Calculated properties

When substitutional lead on the tin site (PbSn) in chalcopyrite zinc tin arsenide in #122 (1 in every 8 substituted) is calculated with hybrid DFT (HSE06), the cell length a is 5.901 Å, the c-axis length is 11.80 Å, the mean dopant–neighbour distance over the 4 closest atoms is 2.691 Å and the lattice volume change on a per-atom basis is 0.623 %.